Simulation summary

| Compound | Space group | System | Functional | G [GPa] | Modulus of elasticity [GPa] | measured |
|---|---|---|---|---|---|---|
| LaMnO3 | Pm-3m, #221 | - | r2SCAN | 96 | 248 | - |
| LaNi2B2C | I4/mmm, #139 | - | r2SCAN | 70 | 184 | - |
| LaMg3 | Fm-3m | - | r2SCAN | 29 | 70 | - |
| ScTiVMoC4 | P3m1, #156 | - | r2SCAN | 146 | 370 | - |
| LiZnN | F-43m, #216 | - | PBE | 83 | 200 | - |
| AgI-IV | - | - | r²SCAN+rVV10 | 6 | 17 | AgI (β, P63mc): shear modulus = 4.4 GPa, Young's modulus = 12 GPa |
| Cs2TlYF6 | Fm-3m | - | r2SCAN | 11 | 31 | - |
| Ta2OsB2 | P4/mbm, #127 | - | r2SCAN | 199 | 494 | - |
| LaPt3P | P4/nmm | - | r2SCAN | 66 | 173 | - |
| BiZrO3F3 | R3, #146 | no spin | r2SCAN | 35 | 76 | - |
| CaPb | P4/mmm | - | r2SCAN | 22 | 56 | - |
| CsTl4I5 | R-3m, #166 | - | r²SCAN+rVV10 | 9 | 23 | - |
| Sc2NiB6 | Cmmm, #65 | - | PBE | 154 | 366 | - |
| OsSbTe | P21/c | - | r2SCAN | 90 | 220 | - |
| TiCrAl6 | P4/mmm, #123 | - | r2SCAN | 93 | 217 | - |
| Cr2ReB | Cmcm | - | r2SCAN | 176 | 449 | - |
| TlBiCdTe3 | Cmcm, #63 | - | r²SCAN+rVV10 | 14 | 35 | - |
| ZnW3N6 | P63/mmc, #194 | - | r2SCAN | 169 | 433 | - |
| MgPdF6 | P21/c | - | r²SCAN+rVV10 | 22 | 53 | - |
| Hf5Ga3 | P63/mcm, #193 | - | r2SCAN | 80 | 198 | - |
| CsAgF2 | P4/mmm, #123 | - | r2SCAN | 4 | 13 | - |
| CaGaGe | P63/mmc | - | r2SCAN | 39 | 94 | - |
| ScCo4Si2 | P42/mnm, #136 | no spin | r2SCAN | 100 | 257 | - |
| W2OsB2 | Immm | - | r2SCAN | 177.3 | 456 | - |